Relaxed structures from a DFT study of Co substituting for Si at the Σ9 (221)[1-10] symmetric tilt grain boundary in fluorite CoSi2

They can include metastable forms and reference structures, such as a clean host or a free molecule. Learned potentials proposed many of the starting structures, and made any amorphous part.

A bicrystal and its third vector (Co29Si55, net moment 0.5 μB), relaxed in r2SCAN:
84
Lattice="3.7587 0 -0.0013 0 11.276 0.0114 -0.0084 0.0253 24.899" pbc="T T T"
Si 0.937 6.216 0.235
Co 2.818 5.044 0.58
Si 0.94 3.718 0.805
Si 2.819 9.276 1.071
Co 0.94 8.131 1.364
Si 2.819 6.898 1.887
Si 0.937 1.326 1.966
Co 2.816 0.06 2.061
Si 2.818 4.433 2.736
Si 0.938 10.036 2.69
Co 0.938 3.184 3.097
Si 2.817 1.921 3.559
Si 0.939 7.535 3.614
Co 2.818 6.296 4.09
Si 2.817 10.717 4.38
Si 0.939 5.03 4.526
Co 0.938 9.468 4.846
Si 0.938 2.57 5.348
Si 2.818 8.201 5.364
Co 2.817 1.311 5.749
Si 0.938 0.056 6.195
Si 2.818 5.664 6.29
Co 0.938 4.381 6.761
Si 0.938 8.823 7.032
Si 2.818 3.124 7.204
Co 2.817 7.589 7.597
Si 2.817 0.688 7.969
Si 0.938 6.302 8.006
Co 0.938 10.695 8.377
Si 2.817 9.47 8.831
Si 0.938 3.757 8.971
Co 2.818 2.44 9.526
Si 2.817 6.998 9.747
Si 0.939 1.193 9.928
Co 0.938 5.788 10.255
Si 0.938 10.03 10.43
Si 2.818 4.456 10.47
Si 0.938 7.737 11.373
Co 2.817 9.143 11.45
Si 2.818 1.636 11.724
Co 0.939 0.109 12.109
Si 2.818 5.008 12.693
Co 0.938 6.274 13.02
Si 2.818 7.492 13.263
Si 0.939 1.87 13.506
Co 0.939 8.859 13.512
Si 2.818 10.391 13.465
Co 2.818 3.038 13.768
Si 0.939 4.331 14.244
Co 0.939 11.161 14.618
Si 0.939 6.956 15.149
Si 2.818 1.203 15.172
Co 2.818 8.335 15.373
Si 2.818 3.803 15.996
Si 0.939 9.463 16.083
Co 0.939 5.09 16.418
Si 2.818 6.376 16.836
Si 0.939 0.651 16.853
Co 2.818 1.92 17.304
Si 2.818 8.839 17.731
Si 0.939 3.195 17.771
Co 0.939 10.072 18.237
Si 2.818 0.053 18.642
Si 0.939 5.693 18.635
Co 2.818 6.963 19.063
Si 2.818 2.585 19.509
Si 0.939 8.209 19.551
Co 0.939 3.843 19.991
Si 2.818 5.094 20.446
Si 0.939 10.713 20.433
Co 2.818 0.706 20.835
Si 0.938 1.94 21.286
Si 2.819 7.569 21.285
Co 0.939 8.829 21.783
Si 2.818 10.08 22.149
Si 0.939 4.409 22.161
Co 2.819 5.7 22.747
Si 0.94 6.954 22.881
Si 2.816 1.3 23.028
Co 0.937 2.535 23.555
Si 2.816 3.69 23.82
Si 0.937 9.352 24.074
Co 2.819 10.692 24.29
Si 0.941 0.584 24.65
